Formula & Space group & System & Method & Remark & Result \\
\hline
Ta(CH3)3Cl2 + HBr → Ta(CH3)3BrCl + HCl (gas-phase protonolysis) & - & - & transition-state theory with Eckart tunneling on PBE0-D3(BJ)//ωB97X-D3(BJ) & the same calculation in ωB97M-V missed its lab check on rates & common logarithm of the high-pressure limiting rate coefficient in cm³ molecule⁻¹ s⁻¹ at 100 °C -20.1; common logarithm of the high-pressure limiting rate coefficient in cm³ molecule⁻¹ s⁻¹ at 200 °C -18.6; common logarithm of the high-pressure limiting rate coefficient in cm³ molecule⁻¹ s⁻¹ at 300 °C -17.7; common logarithm of the high-pressure limiting rate coefficient in cm³ molecule⁻¹ s⁻¹ at 400 °C -17.0 \\
gas-phase reaction Cu(C5Me5) → Cu + C5Me5 & - & - & a collision-limit estimate on ωB97M(2)//PBE0-D3(BJ) & not checked against measurements & log10 of an upper bound on the high-pressure rate constant in s⁻¹ at 200 °C -6.4; log10 of an upper bound on the high-pressure rate constant in s⁻¹ at 300 °C -2.4; log10 of an upper bound on the high-pressure rate constant in s⁻¹ at 400 °C 0.4 \\
gaseous NHBr2 & - & name: dibromoamine & G0W0@ωB97X-D3(BJ)//ωB97X-D3(BJ) & - & electron binding energy of occupied level 1, numbered downward from the highest with degenerate levels taken together 10.0 eV; electron binding energy of occupied level 2, numbered downward from the highest with degenerate levels taken together 10.8 eV; electron binding energy of occupied level 3, numbered downward from the highest with degenerate levels taken together 11.4 eV; electron binding energy of occupied level 4, numbered downward from the highest with degenerate levels taken together 11.5 eV; electron binding energy of occupied level 5, numbered downward from the highest with degenerate levels taken together 13.8 eV; electron binding energy of occupied level 6, numbered downward from the highest with degenerate levels taken together 15.1 eV \\
wurtzite GaN & P63mc & Al on Ga's site next to Be on Ga's site, charge 0, spin 1/2, about Cs symmetry, nucleus: Be with 3 N at 1.71 Å, part of the defect, 2.68 Å from the atom with the most spin & PBEsol on HSE06 geometries & - & isotropic hyperfine coupling constant for ⁹Be -0.30 MHz; dipolar hyperfine coupling constant T of ⁹Be (A∥ = a_iso + 2T) -0.31 MHz; quadrupole interaction constant eQV_zz/h for ⁹Be 1.96 MHz; atomic spin population (Voronoi partitioning) 0.004 electrons \\
a-SiC:H with 42 at.% H (modeled as Si40C44H60) & - & reaction Si-CH3 + HBr → Si-Br + CH4 of one molecule with one Si-CH3 bond, at one 1.89 Å bond picked as typical, with the attacked Si bonded to 3 C and 1 Si, and the leaving C to 3 H and 1 Si at angles of 107°, 107° and 119° to the bond, in the product & r²SCAN+rVV10 & the glass is a bond-switching model & distance between the attacked Si and the Br of the molecule 2.29 Å \\
4H-SiC & - & vanadium-on-Si substitution paired with an As-on-Si substitution, hk configuration on Si sites, total magnetic moment 0 μ_B for q = +2 and 1 μ_B for q = +1 & HISS & the pair isn't bound at some charges; such values missed their lab check & vertical emission energy for radiative electron capture at charge state +2 2.79 eV; vertical defect-to-conduction-band transition energy, initial charge +1 3.56 eV; vertical emission energy for recombination of a valence band hole with the defect in charge state +1 0.13 eV; vertical hole photoionization energy of the defect in charge state +2 0.89 eV \\
bare Re(0001) & - & ordered monolayer of the thiol C6H6S (R-SH → RS* + ½ H2, R = phenyl), 5.08 molecules per nm², 2 per cell & optB88-vdW on rev-vdW-DF2 geometries & not checked against measurements; noisy by about 0.05 eV & substrate workfunction (WF) before SAM deposition 5.26 eV \\
2H-MoTe2 & - & Pt_Mo & r²SCAN+rVV10 with HSE06 band edges & - & ZPL (e⁻ capture at q = +1) 0.70 eV; relaxation energy for electron capture in charge state +1 0.15 eV; average phonon energy ⟨ħω⟩ for electron trapping at a defect of charge +1 14 meV; lower bound on the HR factor for electron capture at charge +1 10.5; classical electron capture barrier for charge state +1 0.52 eV; photoluminescence linewidth at room temperature for recombination of a conduction-band electron with the defect in charge state +1 0.21 eV \\
amorphous Ga-Zn oxide (Ga:Zn = 1:1) & - & O atom (bonded to 1 Ga and 3 Zn; 3.19 Å from the defect) at an O vacancy (charge +2; the missing O was bonded to 1 Ga and 3 Zn; nearest metals Ga at 2.1 Å, Zn at 2.7 Å, Zn at 2.8 Å, Zn at 2.9 Å and Ga at 3.2 Å) & r2SCAN meta-GGA & not checked against measurements; a learned potential made the glass; includes a lasting rearrangement of the glass; without the cell's charged background, about 0.2 eV higher per unit of positive charge; with the core hole its sign may differ & O 1s BE shift (initial state only) vs. mean O BE of the defect-free film 0.21 eV; initial-state O 1s core-level binding energy shift relative to the same atom in the defect-free structure 0.13 eV \\
In-P bond breaking by acid hydrolysis (H3O⁺, aqueous) in the In(OH)2(H2O)-PH2 cluster model of InP & - & hydrolysis in 1 M etchant with 3 extra explicit solvent waters & ωB97M-V/SMD//B3LYP-D4 & this method missed its lab check; the change with temperature is unreliable; the metal has fewer neighbors than in many solids, so may react far more easily than its film; the metal may hold too few waters; ωB97M-V's barriers on metals are below measured ones & Δ‡G at 80 °C (greatest increase from the reactants or any preceding local minimum) 90.5 kJ mol⁻¹; lg(k/s⁻¹) per bond from Eyring theory at 80 °C and c(etchant) = 1 mol/L -0.5; Δ‡G at 160 °C (greatest increase from the reactants or any preceding local minimum) 90.1 kJ mol⁻¹; lg(k/s⁻¹) per bond from Eyring theory at 160 °C and c(etchant) = 1 mol/L 2.1 \\
reaction Zr(cyclo[CCHCHCHCH])Cl3* → ZrCl3* + cyclo[CCHCHCHCH]* on Al-terminated D023-ZrAl3(110) & - & - & r²SCAN+rVV10//rev-vdW-DF2 & the same calculation in rev-vdW-DF2 missed its lab check & Ea from the adsorbed reactant 1.65 eV \\
Si(111), with one CH3 on each top Si atom & - & one impact of a neutral 50 eV Ar atom, incident along the normal, aimed at a point 0.1 Å from the highest Si atom, on a line that passes 0.96 Å from H 2.3 Å above the top and 0.99 Å from H 2.3 Å above the top, slab at 0 K, at the moment of the greatest force on the projectile & r²SCAN+rVV10 on r²SCAN geometries & not checked against measurements; one trajectory, not a mean & potential energy V (zero for the slab at rest with the projectile far away) 12.77 eV \\